DFT results

Formula	System	Method	Remark	Quadrupole coupling C_Q of ¹¹⁵In [MHz]
reduced-density amorphous InGaZnO4 (ρ = 5.24 g cm⁻³)	In atom (bonded to 6 O at 2.09 to 2.28 Å), defect-free, quenched sample 6	HSE06 on r2SCAN geometries	such values missed their lab check, which had only other elements; a learned potential made the glass	-203